- amorphous InGaZnO4, In atom (bonded to 6 O; 3.62 Å from the defect) at interstitial H (charge -1; as H on metal; nearest metals Zn at 1.7 Å, Ga at 1.7 Å, Ga at 3.1 Å, In at 3.4 Å and In at 3.4 Å): LAK on r2SCAN geometries (remark: such values missed their lab check, which had only other elements; a learned potential made the glass; usually not the lowest form at this charge; includes a lasting rearrangement of the glass) quadrupole coupling C_Q of ¹¹⁵In 197 MHz